Calculated properties

We ran DFT-LDA on polar orthorhombic (Pca21) Hf0.5Zr0.5O2 with Ce on 9.38% of the cation sites (stress-free, one quasi-random Zr15Hf14Ce3O64 cell, single domain, axis 1 the long one and 3 along the polarization as counted from fluorite) (remark: not checked against measurements) and found that its piezoelectric charge coefficient (d33) is -3.6 pm/V, its piezoelectric charge coefficient (d31) is -0.4 pm/V, its piezoelectric charge coefficient (d32) is -2.0 pm/V, its piezoelectric charge coefficient (d15) is -1.0 pm/V, its piezoelectric charge coefficient (d24) is 9.0 pm/V and its effective d33,f of a film clamped by its substrate, along c is -4.56 pm/V.
We ran HSE on La-substituted polar orthorhombic HfO2 with La on 6.25% of cation sites, having compensating vacancies on 1.56% and uncompensated vacancies on 1.56% of its O sites (no applied stress, random alloy modelled by one Hf30La2O62 SQS, single-domain, axis convention: 1 the longest axis, 3 parallel to P on the fluorite-referenced branch) (remark: not checked against measurements) and found that its piezoelectric charge coefficient (d33) is -2.1 pm/V, its piezoelectric charge coefficient (d31) is -4.5 pm/V, its piezoelectric charge coefficient (d32) is -1.9 pm/V, its piezoelectric charge coefficient (d15) is -4.9 pm/V, its piezoelectric charge coefficient (d24) is 4.9 pm/V and its effective d33,f of a film clamped by its substrate, along c is -3.89 pm/V.